Calculated properties

With r2SCAN+rVV10, we obtain for Fm-3m PbSe(111) on P63/mmc MoSe2(0001) an interfacial work of separation of 0.27 J m⁻², a smallest cross-interface atomic separation of 3.33 angstrom and an interfacial dipole energy of -0.17 eV.

With r2SCAN+rVV10, we obtain for P-3m1 SiTe2(0001) on Fm-3m Al(111) an interfacial work of separation of 0.82 J m⁻², a smallest cross-interface atomic separation of 2.71 angstrom and a contact potential V$_{c}$ of 0.83 eV.

Calculations on scandium diboride (10-11)/Ag$_{2}$BaS$_{2}$(0001) with r2SCAN+rVV10 (remark: this method failed a lab check: work of separation) yield an interfacial work of separation of 1.46 J m⁻².

Calculations on boron phosphide (111)B/gallium selenide (0001) (P6$_{3}$/mmc) with r2SCAN+rVV10 yield an interfacial work of separation of 0.39 J m⁻², a smallest cross-interface atomic separation of 3.47 angstrom and an interfacial dipole energy of 0.71 eV.

Calculations on Ag$_{2}$GeS$_{3}$(100)/magnesium ditelluride (110) with r2SCAN+rVV10 yield an interfacial work of separation of 0.34 J m⁻², a smallest cross-interface atomic separation of 2.69 angstrom and an interfacial dipole energy of 0.07 eV.

Calculations on nickel subsulfide (01-12)/Ga$_{2}$AsP(100) [zincblende (110)] with r2SCAN+rVV10 (remark: this method failed a lab check: work of separation) yield an interfacial work of separation of 2.04 J m⁻².

Calculations on P63/mmc Ru(0001) on P63/mmc Cr2AlC(0001) with r2SCAN+rVV10 yield an interfacial work of separation of 5.62 J m⁻², a smallest cross-interface atomic separation of 2.30 angstrom and a contact potential V$_{c}$ of 0.40 eV.

Calculations on iridium oxide (100)/NbIr(100) with r2SCAN+rVV10 yield an interfacial work of separation of 5.17 J m⁻², a smallest cross-interface atomic separation of 1.93 angstrom and a contact potential V$_{c}$ of 2.48 eV.

Calculations on the Ag2BaSnSe4(001)/La2SiO5(100) interface with r2SCAN+rVV10 yield an interfacial work of separation of 0.62 J m⁻², a smallest cross-interface atomic separation of 2.53 angstrom and an interfacial dipole energy of 1.23 eV.

Calculations on copper indium telluride (110)/silver gallium telluride (110) with r2SCAN+rVV10 yield an interfacial work of separation of 0.86 J m⁻², a min. cross-interface atomic distance of 2.58 angstrom and a dipole at the interface of -0.08 eV.

Calculations on SrIn$_{2}$P$_{2}$(0001)/hexagonal molybdenum disulfide (0001) with r2SCAN+rVV10 yield an interfacial work of separation of 0.56 J m⁻², a smallest cross-interface atomic separation of 2.71 angstrom and an interfacial dipole energy of -0.70 eV.

Calculations on P-4m2 HgCdTe2(100) [zincblende (110)] on I4/mmm K2HgO2(001) with r2SCAN+rVV10 yield an interfacial work of separation of 0.18 J m⁻², a smallest cross-interface atomic separation of 3.33 angstrom and an interfacial dipole energy of 0.95 eV.

Calculations on molybdenum phosphide (10-10)/cubic gallium nitride (100) with r2SCAN+rVV10 (remark: this method failed a lab check: work of separation) yield an interfacial work of separation of 3.52 J m⁻².

With r2SCAN+rVV10, we obtain for Pm-3m ScPd3(111) on Fm-3m Rh(111) an interfacial work of separation of 4.31 J m⁻², a smallest cross-interface atomic separation of 2.75 angstrom and a contact potential V$_{c}$ of -0.61 eV.

Calculations on scandium monogermanide (010)/lanthanum lutetium oxide (100) with r2SCAN+rVV10 (remark: this method failed a lab check: work of separation) yield an interfacial work of separation of 1.50 J m⁻².

Calculations on cubic copper(I) iodide (110)/aluminum antimonide (110) with r2SCAN+rVV10 yield an interfacial work of separation of 0.87 J m⁻², a min. cross-interface atomic distance of 2.50 angstrom and a dipole at the interface of -0.21 eV.

Calculations on PdCoO$_{2}$(01-12)/tetragonal barium titanate (110) with r2SCAN+rVV10 (remark: this method failed a lab check: work of separation) yield an interfacial work of separation of 0.92 J m⁻².

With r2SCAN+rVV10, we obtain for manganese aluminum (101)/chromium dioxide (100) an interfacial work of separation of 3.25 J m⁻², a smallest cross-interface atomic separation of 1.79 angstrom and a contact potential V$_{c}$ of -1.68 eV.

Calculations on ZrPtGe(001)/gallium arsenide (111)B with r2SCAN+rVV10 (remark: this method failed a lab check: work of separation) yield an interfacial work of separation of 2.29 J m⁻².

With r2SCAN+rVV10, we obtain for thorium(110)/nickel monoaluminide (110) an interfacial work of separation of 2.41 J m⁻², a smallest cross-interface atomic separation of 2.69 angstrom and a contact potential V$_{c}$ of -1.76 eV.

Calculations on titanium diboride (10-11)/gallium antimonide (110) with r2SCAN+rVV10 (remark: this method failed a lab check: work of separation) yield an interfacial work of separation of 1.61 J m⁻².

Calculations on holmium monosulfide (100)/bismuth ferrite (11-20) with r2SCAN+rVV10 (remark: this method failed a lab check: work of separation) yield an interfacial work of separation of 2.99 J m⁻².

With r2SCAN+rVV10, we obtain for iron trigallide (001)/Ba$_{3}$In$_{2}$O$_{6}$(001) an interfacial work of separation of 1.50 J m⁻², a smallest cross-interface atomic separation of 1.93 angstrom and an interfacial dipole energy of 1.32 eV.

Calculations on tantalum(110)/silicon(110) with r2SCAN+rVV10 (remark: this method failed a lab check: work of separation) yield an interfacial work of separation of 4.02 J m⁻².

Calculations on P63/mmc WSe2(0001) on P63/mmc TlInS2(0001) with r2SCAN+rVV10 yield an interfacial work of separation of 0.21 J m⁻², a smallest cross-interface atomic separation of 3.49 angstrom and an interfacial dipole energy of 0.00 eV.

With r2SCAN+rVV10, we obtain for hexagonal niobium nitride (10-10)/Ti$_{5}$Si$_{4}$(001) an interfacial work of separation of 3.30 J m⁻², a smallest cross-interface atomic separation of 1.72 angstrom and a contact potential V$_{c}$ of 1.43 eV.

Calculations on nickel disilicide (111)/xenon(111) with r2SCAN+rVV10 (remark: this method failed a lab check: work of separation) yield an interfacial work of separation of 0.18 J m⁻².

With r2SCAN+rVV10, we obtain for tetragonal lead titanate (100)/tin sesquisulfide (101) an interfacial work of separation of 0.28 J m⁻², a smallest cross-interface atomic separation of 2.19 angstrom and an interfacial dipole energy of -1.27 eV.

Calculations on V$_{3}$Sb(110)/osmium(10-11) with r2SCAN+rVV10 yield an interfacial work of separation of 6.61 J m⁻², a smallest cross-interface atomic separation of 2.32 angstrom and a contact potential V$_{c}$ of -1.56 eV.

Calculations on cubic cadmium sulfide (110)/zinc tin phosphide (110) with r2SCAN+rVV10 yield an interfacial work of separation of 1.49 J m⁻², a min. cross-interface atomic distance of 2.35 angstrom and a dipole at the interface of 0.04 eV.

Calculations on antimony(0001)/thorium monotelluride (110) with r2SCAN+rVV10 yield an interfacial work of separation of 1.01 J m⁻², a smallest cross-interface atomic separation of 3.22 angstrom and a contact potential V$_{c}$ of 1.84 eV.

Calculations on lead sulfide (100)/AlInAs$_{2}$(001) [zincblende (100)] with r2SCAN+rVV10 yield an interfacial work of separation of 0.78 J m⁻², a smallest cross-interface atomic separation of 2.78 angstrom and an interfacial dipole energy of -0.48 eV.